Computed values

Q: What does r2SCAN+rVV10 give for RbSeTl (space group F4̄3m, cubic)?
A: The magnetic moment is 0.00 μB/atom.

Q: What does r²SCAN give for AlTi₂V (space group Fm3̄m, cubic)?
A: The magnetic moment is 0.44 μB/atom.